Relaxed structures from a DFT study of H2 adsorbed on fluorinated rutile SnO2(110), with 4.7 terminal F and 4.7 bridging F per nm²

They can include metastable forms and reference structures, such as a clean host or a free molecule. Learned potentials proposed many of the starting structures, and made any amorphous part.

A slab (F24H2O84Sn48), relaxed in r2SCAN+rVV10 with the first 78 atoms held:
158
Lattice="11.7086 0 0 4.0184 10.9974 0 0 0 31" pbc="T T F"
F 2.622 1.834 5.001
F 5.241 3.667 5.001
F 7.865 5.499 5.001
F 10.487 7.33 5.001
F 13.108 9.16 5.001
F 4.019 10.996 5
F 7.162 0.92 5.77
F 9.783 2.751 5.77
F 12.404 4.586 5.769
F 3.317 6.419 5.77
F 5.939 8.251 5.77
F 8.559 10.085 5.769
Sn 11.705 0.003 6.897
Sn 2.618 1.837 6.897
Sn 5.239 3.67 6.898
Sn 7.86 5.502 6.898
Sn 10.481 7.336 6.897
Sn 13.102 9.168 6.897
O 9.626 0.186 7.003
O 4.697 1.655 7.011
O 12.247 2.019 7.004
O 7.318 3.487 7.01
O 3.159 3.853 7.006
O 9.939 5.321 7.011
O 5.781 5.686 7.006
O 12.559 7.154 7.012
O 8.402 7.519 7.005
O 3.473 8.987 7.01
O 11.023 9.352 7.005
O 6.094 10.82 7.011
Sn 5.851 0.004 7.1
Sn 8.472 1.837 7.101
Sn 11.093 3.67 7.098
Sn 13.714 5.503 7.1
Sn 4.627 7.336 7.1
Sn 7.248 9.169 7.099
O 7.161 0.921 8.353
O 9.782 2.755 8.352
O 12.402 4.587 8.352
O 3.316 6.42 8.352
O 5.937 8.254 8.352
O 8.558 10.087 8.352
O 11.704 0.006 8.982
O 2.617 1.838 8.983
O 5.239 3.671 8.984
O 7.86 5.503 8.984
O 10.481 7.336 8.983
O 13.102 9.17 8.983
Sn 1.308 0.92 10.277
Sn 3.929 2.753 10.277
Sn 6.55 4.586 10.278
Sn 9.171 6.419 10.278
Sn 11.792 8.252 10.277
Sn 14.413 10.085 10.277
O 9.217 0.771 10.363
Sn 7.162 0.921 10.416
O 5.106 1.071 10.364
O 11.839 2.604 10.364
Sn 9.783 2.753 10.415
O 7.727 2.903 10.363
O 2.751 4.437 10.364
Sn 12.404 4.586 10.414
O 10.348 4.736 10.364
O 5.373 6.27 10.362
Sn 3.317 6.42 10.415
O 12.969 6.569 10.362
O 7.994 8.103 10.363
Sn 5.938 8.252 10.415
O 3.882 8.402 10.363
O 10.614 9.936 10.362
Sn 8.559 10.085 10.415
O 6.503 10.235 10.362
O 11.706 0.004 11.594
O 2.618 1.837 11.595
O 5.239 3.671 11.595
O 7.86 5.504 11.595
O 10.482 7.336 11.595
O 13.102 9.169 11.594
O 7.162 0.921 12.454
O 9.783 2.753 12.453
O 12.405 4.586 12.453
O 3.317 6.419 12.453
O 5.938 8.252 12.453
O 8.559 10.085 12.453
Sn 11.706 0.004 13.632
Sn 2.619 1.837 13.632
Sn 5.24 3.67 13.632
Sn 7.862 5.503 13.634
Sn 10.482 7.335 13.633
Sn 13.103 9.168 13.631
O 9.65 0.153 13.683
O 4.675 1.687 13.684
O 12.271 1.986 13.684
O 7.296 3.52 13.686
O 3.184 3.819 13.684
O 9.917 5.353 13.683
O 5.806 5.652 13.685
O 12.538 7.186 13.686
O 8.426 7.485 13.683
O 3.451 9.019 13.684
O 11.047 9.317 13.685
O 6.072 10.852 13.684
Sn 5.852 0.004 13.771
Sn 8.473 1.837 13.772
Sn 11.094 3.67 13.77
Sn 13.715 5.502 13.771
Sn 4.628 7.335 13.771
Sn 7.249 9.168 13.77
O 7.163 0.919 15.065
O 9.784 2.753 15.065
O 12.405 4.585 15.065
O 3.318 6.418 15.065
O 5.939 8.251 15.065
O 8.56 10.084 15.065
O 11.706 0.004 15.694
O 2.618 1.837 15.695
O 5.238 3.67 15.694
O 7.863 5.506 15.696
O 10.479 7.335 15.696
O 13.104 9.17 15.694
Sn 1.308 0.92 16.946
Sn 3.929 2.753 16.947
Sn 6.551 4.585 16.944
Sn 11.794 8.251 16.944
Sn 14.414 10.085 16.947
O 9.242 0.737 17.042
O 5.084 1.103 17.04
O 11.862 2.571 17.042
O 7.705 2.934 17.037
O 2.775 4.403 17.042
O 10.325 4.769 17.043
O 5.397 6.237 17.042
Sn 9.171 6.42 16.957
O 12.949 6.601 17.038
O 8.018 8.07 17.048
O 3.86 8.434 17.041
O 10.638 9.902 17.043
O 6.48 10.267 17.039
Sn 8.559 10.086 17.15
Sn 7.163 0.92 17.151
Sn 9.783 2.753 17.151
Sn 12.405 4.587 17.151
Sn 3.318 6.418 17.151
Sn 5.938 8.252 17.15
F 11.707 0.004 18.277
F 2.619 1.836 18.276
F 5.24 3.669 18.275
F 7.858 5.491 18.276
F 10.493 7.334 18.276
F 13.104 9.167 18.275
F 7.162 0.921 19.048
F 9.782 2.754 19.048
F 12.405 4.589 19.048
F 3.319 6.419 19.048
F 5.938 8.26 19.049
F 8.55 10.095 19.048
H 8.29 7.671 20.25
H 8.676 7.088 20.505

A slab (F24H2O84Sn48), relaxed in r2SCAN+rVV10 with the first 78 atoms held:
158
Lattice="11.7086 0 0 4.0184 10.9974 0 0 0 31" pbc="T T F"
F 2.622 1.834 5.001
F 5.241 3.667 5.001
F 7.865 5.499 5.001
F 10.487 7.33 5.001
F 13.108 9.16 5.001
F 4.019 10.996 5
F 7.162 0.92 5.77
F 9.783 2.751 5.77
F 12.404 4.586 5.769
F 3.317 6.419 5.77
F 5.939 8.251 5.77
F 8.559 10.085 5.769
Sn 11.705 0.003 6.897
Sn 2.618 1.837 6.897
Sn 5.239 3.67 6.898
Sn 7.86 5.502 6.898
Sn 10.481 7.336 6.897
Sn 13.102 9.168 6.897
O 9.626 0.186 7.003
O 4.697 1.655 7.011
O 12.247 2.019 7.004
O 7.318 3.487 7.01
O 3.159 3.853 7.006
O 9.939 5.321 7.011
O 5.781 5.686 7.006
O 12.559 7.154 7.012
O 8.402 7.519 7.005
O 3.473 8.987 7.01
O 11.023 9.352 7.005
O 6.094 10.82 7.011
Sn 5.851 0.004 7.1
Sn 8.472 1.837 7.101
Sn 11.093 3.67 7.098
Sn 13.714 5.503 7.1
Sn 4.627 7.336 7.1
Sn 7.248 9.169 7.099
O 7.161 0.921 8.353
O 9.782 2.755 8.352
O 12.402 4.587 8.352
O 3.316 6.42 8.352
O 5.937 8.254 8.352
O 8.558 10.087 8.352
O 11.704 0.006 8.982
O 2.617 1.838 8.983
O 5.239 3.671 8.984
O 7.86 5.503 8.984
O 10.481 7.336 8.983
O 13.102 9.17 8.983
Sn 1.308 0.92 10.277
Sn 3.929 2.753 10.277
Sn 6.55 4.586 10.278
Sn 9.171 6.419 10.278
Sn 11.792 8.252 10.277
Sn 14.413 10.085 10.277
O 9.217 0.771 10.363
Sn 7.162 0.921 10.416
O 5.106 1.071 10.364
O 11.839 2.604 10.364
Sn 9.783 2.753 10.415
O 7.727 2.903 10.363
O 2.751 4.437 10.364
Sn 12.404 4.586 10.414
O 10.348 4.736 10.364
O 5.373 6.27 10.362
Sn 3.317 6.42 10.415
O 12.969 6.569 10.362
O 7.994 8.103 10.363
Sn 5.938 8.252 10.415
O 3.882 8.402 10.363
O 10.614 9.936 10.362
Sn 8.559 10.085 10.415
O 6.503 10.235 10.362
O 11.706 0.004 11.594
O 2.618 1.837 11.595
O 5.239 3.671 11.595
O 7.86 5.504 11.595
O 10.482 7.336 11.595
O 13.102 9.169 11.594
O 7.162 0.921 12.454
O 9.783 2.754 12.454
O 12.404 4.587 12.453
O 3.316 6.42 12.453
O 5.938 8.253 12.453
O 8.559 10.086 12.454
Sn 11.705 0.005 13.632
Sn 2.618 1.838 13.632
Sn 5.24 3.671 13.633
Sn 7.86 5.503 13.634
Sn 10.481 7.336 13.632
Sn 13.102 9.169 13.632
O 9.65 0.154 13.684
O 4.674 1.688 13.686
O 12.271 1.987 13.684
O 7.295 3.521 13.684
O 3.183 3.82 13.685
O 9.916 5.354 13.686
O 5.804 5.653 13.683
O 12.537 7.187 13.685
O 8.425 7.485 13.685
O 3.45 9.02 13.684
O 11.047 9.319 13.684
O 6.071 10.852 13.685
Sn 5.851 0.005 13.772
Sn 8.472 1.838 13.771
Sn 11.093 3.67 13.771
Sn 13.714 5.503 13.77
Sn 4.627 7.336 13.771
Sn 7.248 9.169 13.771
O 7.162 0.921 15.065
O 9.783 2.754 15.065
O 12.405 4.586 15.065
O 3.317 6.419 15.065
O 5.938 8.252 15.065
O 8.559 10.084 15.065
O 11.705 0.005 15.694
O 2.616 1.838 15.694
O 5.24 3.674 15.696
O 7.857 5.503 15.696
O 10.481 7.338 15.694
O 13.102 9.17 15.694
Sn 1.307 0.921 16.948
Sn 3.928 2.754 16.944
Sn 9.171 6.42 16.944
Sn 11.792 8.253 16.948
Sn 14.413 10.086 16.946
O 9.24 0.739 17.042
O 5.082 1.102 17.038
O 11.862 2.572 17.042
O 7.703 2.937 17.044
O 2.775 4.405 17.043
Sn 6.549 4.588 16.956
O 10.326 4.769 17.038
O 5.395 6.238 17.048
O 12.946 6.603 17.041
O 8.015 8.07 17.044
O 3.858 8.435 17.038
O 10.638 9.903 17.043
O 6.48 10.268 17.04
Sn 3.316 6.42 17.15
Sn 7.161 0.922 17.151
Sn 9.782 2.755 17.151
Sn 12.404 4.587 17.151
Sn 5.937 8.254 17.15
Sn 8.559 10.085 17.151
F 11.705 0.004 18.277
F 2.618 1.837 18.275
F 5.236 3.66 18.276
F 7.871 5.502 18.276
F 10.482 7.336 18.276
F 13.103 9.169 18.277
F 7.16 0.922 19.049
F 9.782 2.756 19.048
F 12.404 4.589 19.048
F 3.314 6.43 19.048
F 5.926 8.259 19.049
F 8.557 10.087 19.048
H 5.664 5.849 20.26
H 6.067 5.272 20.505
